Within rev-vdW-DF2, the reaction HCN* → CH* + N* on Al/Sc-terminated Al3Sc(111) precovered with 12.1 N per nm² (1.16 nm² cell) (remark: the layer has a lower arrangement that the search missed; the surface itself rearranges; the layer rearranges into a lower form than its reference; may include a further rebuilding of the surface) is found to have a length of the breaking C-N bond in the transition state of 2.22 Å, a transition-state imaginary-mode wavenumber with immobile slab atoms, sign dropped of 341 cm-1, a net Bader charge of the adsorbate at the transition state of -3.25 e and a change in forward activation energy on including zero-point energy of -0.05 eV.